Simulation summary

Formula & Method & Remark & Result \\
\hline
WSi2 contact on Si (100), with Se segregation & DFT-r2SCAN & - & interface energy 1.60 J/m² \\
Pt3Sn contact on AlGaN2 (000-1) & r²SCAN with HSE06 band edges & this method failed its lab check & electron barrier 2.61 eV; hole barrier 1.58 eV \\